Computed values

When the neutral lead vacancy in galena (lead sulphide) (S-rich limit, 32-atom supercell) is calculated with DFT-PBEsol, the formation energy is 1.27 eV. When the neutral tungsten vacancy in ordered W₀.₅Mo₀.₅N (space group Pmm2, #25) (32-atom cell, chemical potentials of the pure elements) is calculated with DFT (r2SCAN) (remark: doubtful: it includes the strain energy of another functional's geometry), the formation energy is -2.24 eV. When the neutral magnesium vacancy in ordered Mg₀.₅Cd₀.₅Te (space group P3m1, #156) (36-atom cell, chemical potentials of the pure elements) is calculated with MACE-MPA-0 (machine-learned potential), the formation energy is 2.28 eV. When the neutral silicon vacancy (site 2 of 2) in NbTi₃Si₄ (space group Pmmm, #47) (32-atom cell, chemical potentials of the pure elements) is calculated with DFT (LDA), the formation energy is 2.20 eV.